Computed values

- excess nitrogen atom in a-Ta50Si20N30, mean over cells: r²SCAN on a learned potential's geometries (remark: a learned potential made the glass; too high, as those sites weren't relaxed in DFT) median energy of its other sites above the most stable 2.18 eV
- an extra F atom in amorphous Al60Ti40, mean over cells: r²SCAN on a learned potential's geometries (remark: a learned potential made the glass; too high, as those sites weren't relaxed in DFT) median energy of its other sites above the most stable 1.32 eV